DFT results

Ga₅NPAs₃ in #8; PET-OMat-S+D3(BJ) (machine-learned potential); bulk modulus: 80 GPa
LiH₃O₂ in #12, neutral hydrogen-site vacancy (site 2 of 2), 48-atom cell; RS-DDH (remark: doubtful); computed widest gap near the Fermi level: 5.703 eV
VWGe₄ (vanadium tungsten germanide) in #12, (110)-oriented surface, 12.2 Å film; r2SCAN meta-GGA; mean distance to the nearest neighbour: 2.621 Å; distance between the film's outermost nuclei: 11.20 Å; shortest distance between two atoms: 2.564 Å
Mn₃Ge (manganese germanide) in #225; HSE06 hybrid DFT; density of states within about 0.4 eV of the Fermi level: 0.541 states/eV per atom; spin polarisation near the Fermi level: -67.89 %; largest spin moment on one atom: 4.268 μB; vs measured: Mn3Ge (D0_19, P63/mmc): ordered moment = 2.4 μB (for Mn, 77 K, composition Mn3.4Ge)
ordered In₀.₂Ga₀.₈Sb in #44; SevenNet-l3i5 (machine-learned potential); volume: 31 Å³ per atom
WOCl4 in I4, V substituting for W, 1 in 5; r2SCAN+rVV10; lattice constant a: 8.393 Å; lattice constant c: 3.887 Å; mean distance from the doped site to its nearest neighbour: 1.632 Å; change in volume per atom: -0.462 %
BaAg₂SiS₃Se in #8, chlorine incorporated on the selenium sublattice, 1 in 4; HSE06 hybrid DFT; computed widest gap near the Fermi level: 1.498 eV; computed gap between filled and empty levels: 0.000 eV
intermetallic Rh₂Co₅RuNi₄ in #8; HSE06 hybrid DFT (remark: doubtful: it includes the strain energy of another functional's geometry); energy of mixing from RhCo3Ni2 and RhRu3Ni2 in the Amm2 structure: -52.37 meV/atom
KV5S8 in C2/m, neutral S vacancy (site 1 of 4), 28-atom cell; HSE06 hybrid DFT (remark: doubtful: the average over energy may be far from the value at the Fermi level itself, and can even change the other way); density of states within about 0.4 eV of the Fermi level: 0.024 states/eV per atom; spin polarisation near the Fermi level: 95.79 %
intermetallic Ra₂CdBi₂ in #72, neutral bismuth-site vacancy, 30-atom cell, from the pure elements; vdW-DF-cx (remark: doubtful: it includes the strain energy of another functional's geometry); formation energy: 2.1 eV
TbNi₂B₂C(100) surface in #139, 5.2 Å film; DFT (PBEsol); computed band gap: 0.0 eV
CaMn₂NAs in #63, neutral interstitial boron atom, 30-atom cell; DFT (PBEsol) (remark: doubtful: the moment doesn't fit the electron count, so bands are partly filled on this k-mesh); net spin moment of the cell: 2.437 μB; largest spin moment on one atom: 1.806 μB
InAl₂NP₂ in #119, neutral interstitial lithium atom, 30-atom cell, from the pure elements; DFT-LDA (remark: doubtful: it includes the strain energy of another functional's geometry); formation energy: -0.3 eV
intermetallic Mg₉AgIn₂ in #123, mercury incorporated on the indium sublattice, 1 in 8; HSE06 hybrid DFT; density of states within about 0.4 eV of the Fermi level: 0.367 states/eV per atom
3R-NbSe2 in R3m, Ta substituting for Nb, 14.3% Ta; r2SCAN+D3(BJ); lattice constant a: 3.457 Å; lattice constant c: 19.21 Å; mean distance from the doped site to its 6 nearest neighbours: 2.582 Å; change in volume per atom: 0.222 %
HfCrP (hafnium chromium phosphide) in #189; DFT (PBEsol) (remark: without LO-TO splitting); highest zone-center phonon: 415 cm⁻¹
ZrTa₂WC₄ (zirconium tantalum tungsten carbide) in #160, (112̄0)-oriented surface, 7.9 Å film; HSE03 (remark: doubtful: it includes the strain energy of another functional's geometry); surface energy: 3.2 J/m²
ordered CdS₀.₂Te₀.₈(010) surface in #8, 9.0 Å film; DFT (PBEsol); ionization energy: 5.4 eV
CsRhSe₂ (cesium rhodium selenide) in #160, neutral interstitial copper atom, 28-atom cell; DFT (PBEsol) (remark: doubtful: the moment doesn't fit the electron count, so bands are partly filled on this k-mesh); computed widest gap near the Fermi level: 0.570 eV; computed gap between filled and empty levels: 0.000 eV
ZnGePAs in #9; MACE-MPA-0 (machine-learned potential); bulk modulus: 70 GPa
FrAg₃S₂ (francium silver sulfide) in #164; r2SCAN meta-GGA; computed widest gap near the Fermi level: 2.384 eV; computed gap between filled and empty levels: 2.384 eV
La₂CrO₆ (lanthanum chromium oxide) in #15, (001)-oriented surface, 4.0 Å film; optB88-vdW (remark: doubtful: it includes the strain energy of another functional's geometry); surface energy: 1.0 J/m²
Co₂NiPtB₄ (cobalt nickel platinum boride) in #8; DFT (PBEsol); computed band gap: 0.0 eV
ordered In₀.₈₇₅Ga₀.₁₂₅Te₀.₂₅Se₀.₇₅ in #156, neutral indium-site vacancy (site 6 of 7), 48-atom cell; PBEsol+D3(BJ) (remark: doubtful); net spin moment of the cell: 0.326 μB; largest spin moment on one atom: 0.019 μB
ordered Ta₀.₇₅Nb₀.₂₅S₂ in #71; PET-OMAD-S (machine-learned potential); highest zone-centre vibration of the computed cell: 443.8 cm⁻¹
Ga₄GeSb₂Te(100) surface in #121, 9.0 Å film; HSE06 hybrid DFT; mean distance to the nearest neighbour: 2.510 Å; distance between the film's outermost nuclei: 7.043 Å; shortest distance between two atoms: 2.401 Å
alpha-molybdenum trioxide in #62, vanadium incorporated on the molybdenum sublattice, 25% V; HISS (remark: doubtful); computed widest gap near the Fermi level: 1.820 eV; vs measured: undoped MoO3 (Pnma): optical gap = 3.05 eV
In₃Te (indium telluride) in #62, (001)-oriented surface, 16.1 Å film; PET-OMAD-S (machine-learned potential); surface energy: 0.3 J/m²
Y4FeGe8 in Pmm2, Ga substituting for Ge (site 1 of 8), 1 in 16; r2SCAN meta-GGA (remark: doubtful); net spin moment of the cell: 4.574 μB
ZrCoSi (zirconium cobalt silicide) in #62, (100)-oriented surface, 6.4 Å film; r2SCAN+rVV10; density of states within about 0.2 eV of the Fermi level: 0.679 states/eV per atom
intermetallic TiCoAl₂ in #166; PET-OMat-S (machine-learned potential) (remark: doubtful: the cell is unstable against strain in DFT); elastic constant C44: 45.90 GPa; Poisson's ratio (Hill average): 0.341; longitudinal speed of sound in a polycrystal: 6.028 km/s; transverse speed of sound in a polycrystal: 2.958 km/s; elastic Debye temperature: 405.5 K
lead diselenide in #140, gold incorporated on the lead sublattice, 1 in 8; HSE06 hybrid DFT (remark: doubtful: it includes the strain energy of another functional's geometry); substitution energy: 2.3 eV